Within r2SCAN meta-GGA, an In atom (bonded to 4 O; 3.70 Å from the defect) at an O vacancy holding one H (charge +1; as H on metal; the missing O was bonded to 2 In and 1 Ga; nearest metals Ga at 1.9 Å, In at 2.1 Å, In at 2.7 Å, In at 3.5 Å and In at 3.6 Å) in amorphous-phase InGaZnO$_{4}$ (remark: not checked against measurements; a learned potential made the glass; without the cell's charged background, about 0.2 eV higher per unit of positive charge; with the core hole its sign may differ) is found to have an initial-state contribution to the In 1s binding energy shift from the average over In atoms in the defect-free film of 0.70 eV and an In 1s binding energy shift without final-state effects, relative to the same atom in the absence of the defect of 0.10 eV.

Within r2SCAN meta-GGA, an In atom (bonded to 5 O; to 6 O without the defect; 2.56 Å from the defect) at an O vacancy (charge +2; the missing O was bonded to 4 In; nearest metals In at 2.3 Å, In at 2.4 Å, In at 2.5 Å, In at 2.6 Å and In at 3.6 Å) in amorphous In-Ga-Zn oxide (In:Ga:Zn = 3:1:1) (remark: not checked against measurements; a learned potential made the glass; without the cell's charged background, about 0.2 eV higher per unit of positive charge; with the core hole its sign may differ) is found to have an initial-state contribution to the In 1s binding energy shift from the average over In atoms in the defect-free film of 0.70 eV and an In 1s binding energy shift without final-state effects, relative to the same atom in the absence of the defect of 0.24 eV.

An In atom (bonded to 6 O; 2.82 Å from the defect) at an O vacancy holding two H (charge +2; as one H on metal and a hydroxyl; the missing O was bonded to 4 In; nearest metals In at 2.1 Å, In at 2.2 Å, In at 2.7 Å, In at 3.1 Å and In at 3.5 Å) in a-InZnO (In:Zn = 2:1) was studied in r2SCAN meta-GGA (remark: not checked against measurements; a learned potential made the glass; without the cell's charged background, about 0.2 eV higher per unit of positive charge; with the core hole its sign may differ), where its initial-state contribution to the In 1s binding energy shift from the average over In atoms in the defect-free film equals 0.13 eV and its In 1s binding energy shift without final-state effects, relative to the same atom in the absence of the defect equals 0.30 eV.

Within r2SCAN meta-GGA, an In atom (bonded to 6 O; 3.80 Å from the defect) at an O vacancy holding one H (charge +1; as H on metal; the missing O was bonded to 1 In and 2 Ga; nearest metals Ga at 1.8 Å, In at 2.0 Å, Ga at 2.7 Å, Zn at 3.2 Å and In at 3.3 Å) in amorphous In-Ga-Zn-O (In:Ga:Zn = 2:1:1) (remark: not checked against measurements; a learned potential made the glass; without the cell's charged background, about 0.2 eV higher per unit of positive charge; with the core hole its sign may differ) is found to have an initial-state contribution to the In 1s binding energy shift from the average over In atoms in the defect-free film of -0.12 eV and an In 1s binding energy shift without final-state effects, relative to the same atom in the absence of the defect of 0.00 eV.

An In atom (neighbours O at 2.03, 2.05 and 2.05 Å; H at 1.81 Å; nearest metal Zn at 3.10 Å; 1.81 Å from the defect) at an O vacancy holding one H (charge +1; as H on metal; the missing O was bonded to 1 In, 1 Ga and 2 Zn; nearest metals In at 2.0 Å, Zn at 2.3 Å, Zn at 2.4 Å, Ga at 2.7 Å and Zn at 3.5 Å) in amorphous In-Ga-Zn-O (In:Ga:Zn = 1:1:2) was studied in r2SCAN meta-GGA (remark: not checked against measurements; a learned potential made the glass; includes a lasting rearrangement of the glass; without the cell's charged background, about 0.2 eV higher per unit of positive charge; with the core hole its sign may differ), where its initial-state contribution to the In 1s binding energy shift from the average over In atoms in the defect-free film equals 0.71 eV and its In 1s binding energy shift without final-state effects, relative to the same atom in the absence of the defect equals 0.24 eV.

Within r2SCAN meta-GGA, an In atom (bonded to 6 O; 3.92 Å from the defect) at interstitial H (charge -1; as H on metal; nearest metals In at 1.9 Å, In at 2.0 Å, Zn at 3.1 Å, Zn at 3.2 Å and In at 3.3 Å) in amorphous In-Ga-Zn oxide (In:Ga:Zn = 2:1:2) (remark: not checked against measurements; a learned potential made the glass; the structure isn't a minimum in HSE06; usually not the lowest form at this charge; without the cell's charged background, about 0.2 eV higher per unit of positive charge; with the core hole its sign may differ) is found to have an initial-state contribution to the In 1s binding energy shift from the average over In atoms in the defect-free film of -0.08 eV and an In 1s binding energy shift without final-state effects, relative to the same atom in the absence of the defect of 0.31 eV.

Within r2SCAN meta-GGA, an In atom (bonded to 4 O; 3.92 Å from the defect) at interstitial H (charge -1; as a hydroxyl; nearest metals Ga at 2.4 Å, In at 2.5 Å, Ga at 3.0 Å, In at 3.3 Å and Ga at 3.3 Å) in amorphous In-Ga-Zn-O (In:Ga:Zn = 1:2:1) (remark: not checked against measurements; a learned potential made the glass; metals trap two of the electrons, and in HSE06 such forms are almost never as stable as charge +1; includes a lasting rearrangement of the glass; without the cell's charged background, about 0.2 eV higher per unit of positive charge; with the core hole its sign may differ) is found to have an initial-state contribution to the In 1s binding energy shift from the average over In atoms in the defect-free film of 0.45 eV and an In 1s binding energy shift without final-state effects, relative to the same atom in the absence of the defect of 0.18 eV.

An In atom (bonded to 5 O; 3.35 Å from the defect) at interstitial H (charge -1; as H on metal; nearest metals Ga at 1.5 Å, Ga at 2.8 Å, Ga at 3.1 Å, Ga at 3.3 Å and In at 3.4 Å) in a-InGaO (In:Ga = 1:5) was studied in r2SCAN meta-GGA (remark: not checked against measurements; a learned potential made the glass; usually not the lowest form at this charge; without the cell's charged background, about 0.2 eV higher per unit of positive charge; with the core hole its sign may differ), where its initial-state contribution to the In 1s binding energy shift from the average over In atoms in the defect-free film equals 0.29 eV and its In 1s binding energy shift without final-state effects, relative to the same atom in the absence of the defect equals -0.07 eV.